crystal & space group & theory & result \\
\hline
ytterbium bismuth chloride YbBiCl6 & #5 & r2SCAN+rVV10 & elastic tensor component C46 -0.6 GPa \\
C20H18F4N2NiO6 & #2 & r2SCAN+rVV10 & elastic tensor component C11 20.8 GPa; elastic tensor component C12 15.0 GPa; elastic tensor component C13 19.3 GPa; elastic tensor component C22 25.6 GPa; elastic tensor component C23 19.4 GPa; elastic tensor component C33 30.8 GPa \\
C8H10Mn3N8O10 & #14 & r2SCAN+rVV10 & elastic tensor component C11 63.4 GPa; elastic tensor component C12 36.6 GPa; elastic tensor component C13 33.5 GPa; elastic tensor component C22 92.9 GPa; elastic tensor component C23 29.8 GPa; elastic tensor component C33 43.0 GPa \\
scandium arsenide Sc2As & #129 & DFT-r2SCAN & elastic tensor component C11 154 GPa; elastic tensor component C12 55.0 GPa; elastic tensor component C13 44.8 GPa; elastic tensor component C33 213 GPa; elastic tensor component C44 61.7 GPa; elastic tensor component C66 66.4 GPa \\
intermetallic ScRhPdCu & #47 & DFT-r2SCAN & elastic tensor component C11 212 GPa; elastic tensor component C12 148 GPa; elastic tensor component C13 134 GPa; elastic tensor component C22 225 GPa; elastic tensor component C23 119 GPa; elastic tensor component C33 223 GPa \\
La6Mg2NO & #225 & r2SCAN+rVV10 & elastic tensor component C11 109 GPa; elastic tensor component C12 34.7 GPa; elastic tensor component C44 35.7 GPa \\
O8TaTe2Y & #64 & DFT-r2SCAN & elastic tensor component C44 50.5 GPa; elastic tensor component C55 44.1 GPa; elastic tensor component C66 31.1 GPa \\
C4H3AgN2O & #14 & r2SCAN+rVV10 & elastic tensor component C11 41.8 GPa; elastic tensor component C12 21.9 GPa; elastic tensor component C13 48.5 GPa; elastic tensor component C22 40.9 GPa; elastic tensor component C23 31.0 GPa; elastic tensor component C33 92.9 GPa \\
magnesium scandium vanadium oxide MgSc2V2O8 & #5 & r2SCAN+U & elastic tensor component C46 -1.1 GPa \\
intermetallic YRhGa & #62 & DFT-r2SCAN & elastic tensor component C44 55.2 GPa; elastic tensor component C55 32.6 GPa; elastic tensor component C66 11.5 GPa \\
lanthanum magnesium gold germanide La2MgAu4Ge3 & #115 & DFT-r2SCAN & elastic tensor component C11 151 GPa; elastic tensor component C12 49.3 GPa; elastic tensor component C13 77.9 GPa; elastic tensor component C33 129 GPa; elastic tensor component C44 43.6 GPa; elastic tensor component C66 36.3 GPa \\
intermetallic FeCoRhGa & #216 & DFT-r2SCAN & elastic tensor component C11 269 GPa; elastic tensor component C12 173 GPa; elastic tensor component C44 127 GPa \\
strontium magnesium phosphide Sr2MgP2 & #36 & r2SCAN+rVV10 & elastic tensor component C11 107 GPa; elastic tensor component C12 28.5 GPa; elastic tensor component C13 29.2 GPa; elastic tensor component C22 81.8 GPa; elastic tensor component C23 34.3 GPa; elastic tensor component C33 69.3 GPa \\
intermetallic PtAuSn4 & #123 & DFT-r2SCAN & elastic tensor component C11 103 GPa; elastic tensor component C12 88.6 GPa; elastic tensor component C13 70.4 GPa; elastic tensor component C33 116 GPa; elastic tensor component C44 6.6 GPa; elastic tensor component C66 23.6 GPa \\
hafnium palladium arsenide HfPd5As & #123 & DFT-r2SCAN & elastic tensor component C11 220 GPa; elastic tensor component C12 150 GPa; elastic tensor component C13 144 GPa; elastic tensor component C33 212 GPa; elastic tensor component C44 61.7 GPa; elastic tensor component C66 78.7 GPa \\
ErKP2S7 & #14 & DFT-r2SCAN & elastic tensor component C46 1.9 GPa \\
As2BaCu2MnO2Sr & #107 & DFT-r2SCAN & elastic tensor component C11 162 GPa; elastic tensor component C12 57.3 GPa; elastic tensor component C13 55.6 GPa; elastic tensor component C33 95.9 GPa; elastic tensor component C44 59.4 GPa; elastic tensor component C66 66.0 GPa \\
C16H11NO2 & P-1 & r2SCAN+rVV10 & elastic tensor component C44 26.3 GPa; elastic tensor component C55 13.8 GPa; elastic tensor component C66 8.7 GPa; elastic tensor component C14 4.2 GPa; elastic tensor component C15 7.0 GPa; elastic tensor component C16 0.7 GPa \\
vanadium boride V5B6 & #65 & DFT-r2SCAN & elastic tensor component C44 235 GPa; elastic tensor component C55 286 GPa; elastic tensor component C66 239 GPa \\
MnNb3O24P6 & #1 & r2SCAN+U & elastic tensor component C44 17.8 GPa; elastic tensor component C55 48.3 GPa; elastic tensor component C66 42.1 GPa; elastic tensor component C14 -5.9 GPa; elastic tensor component C15 -4.1 GPa; elastic tensor component C16 -8.0 GPa \\
Sr2VS4 & P21/m & r2SCAN+rVV10 & elastic tensor component C11 71.7 GPa; elastic tensor component C12 20.6 GPa; elastic tensor component C13 34.7 GPa; elastic tensor component C22 49.6 GPa; elastic tensor component C23 24.8 GPa; elastic tensor component C33 84.5 GPa \\
intermetallic LaMg11Ni & #12 & DFT-r2SCAN & elastic tensor component C11 79.0 GPa; elastic tensor component C12 25.8 GPa; elastic tensor component C13 22.8 GPa; elastic tensor component C22 78.3 GPa; elastic tensor component C23 32.5 GPa; elastic tensor component C33 80.5 GPa \\
CrBON & Pmc21 & DFT-r2SCAN & elastic tensor component C11 464 GPa; elastic tensor component C12 107 GPa; elastic tensor component C13 28.5 GPa; elastic tensor component C22 579 GPa; elastic tensor component C23 73.6 GPa; elastic tensor component C33 311 GPa \\
Ca4MgAl2Si3O14 & P1 & DFT-r2SCAN & elastic tensor component C11 169 GPa; elastic tensor component C12 53.4 GPa; elastic tensor component C13 56.8 GPa; elastic tensor component C22 176 GPa; elastic tensor component C23 79.5 GPa; elastic tensor component C33 182 GPa \\
Y6GeAs5 & C2/m & DFT-r2SCAN & elastic tensor component C46 20.5 GPa \\
O6RhSbSr2 & #14 & DFT-r2SCAN & elastic tensor component C46 -4.3 GPa \\
C22H24O6S2 & #2 & r2SCAN+rVV10 & elastic tensor component C24 3.2 GPa; elastic tensor component C25 1.1 GPa; elastic tensor component C26 -0.9 GPa; elastic tensor component C34 2.5 GPa; elastic tensor component C35 2.8 GPa; elastic tensor component C36 2.6 GPa \\
FeLaO6SnSr & #7 & r2SCAN+U & elastic tensor component C44 95.5 GPa; elastic tensor component C55 88.4 GPa; elastic tensor component C66 72.0 GPa; elastic tensor component C15 1.4 GPa; elastic tensor component C25 2.6 GPa; elastic tensor component C35 -4.3 GPa \\
Ba3BiIr2O9 & C2/c & DFT-r2SCAN & elastic tensor component C11 175 GPa; elastic tensor component C12 84.4 GPa; elastic tensor component C13 97.4 GPa; elastic tensor component C22 173 GPa; elastic tensor component C23 92.4 GPa; elastic tensor component C33 223 GPa \\
intermetallic ScPd2AuZn2 & #164 & DFT-r2SCAN & elastic tensor component C11 200 GPa; elastic tensor component C12 115 GPa; elastic tensor component C13 94.3 GPa; elastic tensor component C33 202 GPa; elastic tensor component C44 24.1 GPa; elastic tensor component C14 -23.0 GPa \\
C16H28Cu4I4N4O2S2 & #2 & r2SCAN+rVV10 & elastic tensor component C44 5.5 GPa; elastic tensor component C55 9.8 GPa; elastic tensor component C66 5.4 GPa; elastic tensor component C14 -1.0 GPa; elastic tensor component C15 2.3 GPa; elastic tensor component C16 0.3 GPa \\
intermetallic Y3Zn11 & #71 & DFT-r2SCAN & elastic tensor component C11 164 GPa; elastic tensor component C12 76.9 GPa; elastic tensor component C13 24.8 GPa; elastic tensor component C22 99.4 GPa; elastic tensor component C23 71.7 GPa; elastic tensor component C33 154 GPa \\